Simulation summary

Within DFT-r2SCAN, MgTiAu2 (P63/mmc) is found to have a near-Fermi-level density of states (DOS, window half-width ≈ 0.2 eV) of 0.534 states/eV per atom.
Within DFT-HSE06, InGa3N3Sb (P3m1) is found to have a near-Fermi-level density of states (DOS, window half-width ≈ 0.2 eV) of 0.111 states/eV per atom.
Zr2AuB2 (zirconium gold boride) (Cmmm) (at the lattice parameters of Ti2AuB2) was studied in DFT-PBEsol, where its near-Fermi-level density of states (DOS, window half-width ≈ 0.2 eV) equals 0.354 states/eV per atom, its free-carrier plasma energy averaged over all directions equals 4.932 eV and its ρ × λ (directional average) equals 12.34 10⁻¹⁶ Ω m².
intermetallic Pt6CdAg3 (Pm) ((010) plane strained biaxially by +2.25%, remaining dimensions unchanged) was studied in DFT-HSE06, where its near-Fermi-level density of states (DOS, window half-width ≈ 0.2 eV) equals 0.434 states/eV per atom, its total energy per atom referenced to zero strain equals 19.64 meV per atom and its ⟨σ∥⟩ (tension positive) equals 8.279 GPa.
intermetallic YScPd2 (Fm-3m) (at the lattice parameters of YScCu2) was studied in vdW-DF3-opt2, where its near-Fermi-level density of states (DOS, window half-width ≈ 0.2 eV) equals 0.658 states/eV per atom and its mean Fermi velocity ⟨vF⟩ equals 6.020 10⁵ m/s.
intermetallic TiGa2Al (I-4m2) (at the lattice parameters of ZrGa2Al) was studied in PBEsol+SOC, where its near-Fermi-level density of states (DOS, window half-width ≈ 0.2 eV) equals 0.400 states/eV per atom and its mean Fermi velocity ⟨vF⟩ equals 5.225 10⁵ m/s.
Within DFT-r2SCAN, intermetallic Ag2PtCuAl2 (C2) is found to have a near-Fermi-level density of states (DOS, window half-width ≈ 0.2 eV) of 0.335 states/eV per atom.
Within DFT-HSE06, La2PSe (R-3m) is found to have a near-Fermi-level density of states (DOS, window half-width ≈ 0.2 eV) of 0.329 states/eV per atom and a mean Fermi velocity ⟨vF⟩ of 7.212 10⁵ m/s.
Within r2SCAN+D3(BJ)-ATM, LaAuAgGe2 (lanthanum gold silver germanide) (I-4m2) is found to have a near-Fermi-level density of states (DOS, window half-width ≈ 0.2 eV) of 0.257 states/eV per atom.
Sc2Te (scandium telluride) (I4/mmm) was studied in DFT (LDA), where its near-Fermi-level density of states (DOS, window half-width ≈ 0.2 eV) equals 0.896 states/eV per atom.
PdNiSb (F-43m) (on the lattice of AuNiSb) was studied in DFT (LDA), where its near-Fermi-level density of states (DOS, window half-width ≈ 0.2 eV) equals 0.680 states/eV per atom, its mean Fermi velocity ⟨vF⟩ equals 6.317 10⁵ m/s and its maximum local spin moment equals 0.000 μB.
Lu2AuCuGe2 (lutetium gold copper germanide) (P3m1) was studied in AM05, where its near-Fermi-level density of states (DOS, window half-width ≈ 0.2 eV) equals 0.159 states/eV per atom.
Within OFR2, intermetallic RhCu4Al5 (P4/m) is found to have a near-Fermi-level density of states (DOS, window half-width ≈ 0.2 eV) of 0.228 states/eV per atom.
intermetallic AuIn2 (Fm-3m) (biaxially strained by +0.5% in the (110) plane) was studied in r2SCAN-L, where its near-Fermi-level density of states (DOS, window half-width ≈ 0.2 eV) equals 0.355 states/eV per atom, its mean Fermi velocity ⟨vF⟩ equals 11.58 10⁵ m/s, its total energy per atom referenced to zero strain equals -1.560 meV per atom and its ⟨σ∥⟩ (tension positive) equals 0.296 GPa.
Bi2Te3-type In2Te3 (R-3m) (ε_[0001] = +2.4%, uniaxial) was studied in HSE06+D3(BJ), where its near-Fermi-level density of states (DOS, window half-width ≈ 0.2 eV) equals 0.170 states/eV per atom, its total energy per atom referenced to zero strain equals 2.323 meV per atom and its longitudinal stress in uniaxial tension (+) or compression (−) equals 1.016 GPa.
Within TM, Sc3Sb2Se (P-3m1) is found to have a near-Fermi-level density of states (DOS, window half-width ≈ 0.2 eV) of 0.351 states/eV per atom.
intermetallic Ta3W2Co (P4/mmm) was studied in SG4, where its near-Fermi-level density of states (DOS, window half-width ≈ 0.2 eV) equals 0.836 states/eV per atom.
Within optB88-vdW, D019 Ti3Sn (P63/mmc) is found to have a near-Fermi-level density of states (DOS, window half-width ≈ 0.2 eV) of 1.143 states/eV per atom.
Within DFT-PBEsol, Cr2Mn (Cmcm) (-0.8% biaxial strain in the (010) plane) is found to have a near-Fermi-level density of states (DOS, window half-width ≈ 0.2 eV) of 1.218 states/eV per atom, a total energy per atom referenced to zero strain of 2.122 meV per atom and a ⟨σ∥⟩ (tension positive) of -3.910 GPa.
intermetallic Sc2HfAu2 (P-3m1) was studied in BLYP, where its near-Fermi-level density of states (DOS, window half-width ≈ 0.2 eV) equals 1.313 states/eV per atom.
Within MS0, CrB-type YGe (applied [010]–[100] shear of +3.6%) is found to have a near-Fermi-level density of states (DOS, window half-width ≈ 0.2 eV) of 0.473 states/eV per atom, a mean Fermi velocity ⟨vF⟩ of 4.862 10⁵ m/s, a total energy per atom referenced to zero strain of 4.694 meV per atom and a tangential stress of 1.879 GPa.
RbK3N4F2 (Cm) (at 10 GPa) was studied in rMS-RPBEl, where its near-Fermi-level density of states (DOS, window half-width ≈ 0.2 eV) equals 0.365 states/eV per atom.
ZrTiAs (I4/mmm) (at 10 GPa) was studied in DFT-r2SCAN, where its near-Fermi-level density of states (DOS, window half-width ≈ 0.2 eV) equals 0.456 states/eV per atom.
BGa3P3Sb (P3m1) was studied in PBEsol+D3(BJ), where its near-Fermi-level density of states (DOS, window half-width ≈ 0.2 eV) equals 0.153 states/eV per atom.
Ti3TaIn2 (P4/mmm) was studied in SCAN+rVV10, where its near-Fermi-level density of states (DOS, window half-width ≈ 0.2 eV) equals 0.634 states/eV per atom.
intermetallic YRhNi (Imma) was studied in vdW-DF-cx, where its near-Fermi-level density of states (DOS, window half-width ≈ 0.2 eV) equals 0.874 states/eV per atom.
Within DFT-PBEsol, intermetallic YNi4In (F-43m) is found to have a near-Fermi-level density of states (DOS, window half-width ≈ 0.2 eV) of 0.695 states/eV per atom.
Within BEEF-vdW, LaTi2Si2C (P4/mmm) (at the lattice parameters of LaV2Si2C) is found to have a near-Fermi-level density of states (DOS, window half-width ≈ 0.2 eV) of 0.415 states/eV per atom.
intermetallic Pt3Rh (Pm-3m) (at the lattice parameters of Mn3Rh) was studied in HSE12, where its near-Fermi-level density of states (DOS, window half-width ≈ 0.2 eV) equals 0.866 states/eV per atom and its mean Fermi velocity ⟨vF⟩ equals 5.996 10⁵ m/s.
Within HSEsol, HfNi2Si2 (hafnium nickel silicide) (I4/mmm) is found to have a near-Fermi-level density of states (DOS, window half-width ≈ 0.2 eV) of 0.335 states/eV per atom.
Sc4P3Se (Pm-3m) (at the lattice parameters of Sc4As3Se) was studied in DFT-HSE06, where its near-Fermi-level density of states (DOS, window half-width ≈ 0.2 eV) equals 0.183 states/eV per atom.
Within DFT (LDA), TiPdZnIn (F-43m) is found to have a near-Fermi-level density of states (DOS, window half-width ≈ 0.2 eV) of 0.526 states/eV per atom and a mean Fermi velocity ⟨vF⟩ of 3.885 10⁵ m/s.